## indium interstitial in amorphous TaC, relaxed from the largest voids, site-averaged
r2SCAN results
remark: not checked against measurements; a learned potential made the glass; the glass settled further at some sites
insertion energy relative to bulk In: 1.18 eV